Simulation summary

Calculations on a Ga atom (bonded to 4 O; 3.18 Å from the defect) at interstitial H (charge -1; as H on metal; nearest metals Zn at 1.6 Å, Zn at 2.0 Å, Zn at 2.6 Å, Ga at 3.1 Å and Ga at 3.2 Å) in low-density a-InGaZnO$_4$ (ρ = 5.53 g/cm³) with HSE06 on r2SCAN geometries (remark: such values missed their lab check; a learned potential made the glass; usually not the lowest form at this charge) yield a quadrupole interaction constant C_Q of the ⁷¹Ga nucleus of 19.2 MHz.